First-principles data

## hexagonal cesium thorium selenide (CsThSe₂) (space group P6₃/mmc)
r2SCAN+rVV10 results
formation enthalpy: -1.78 eV atom⁻¹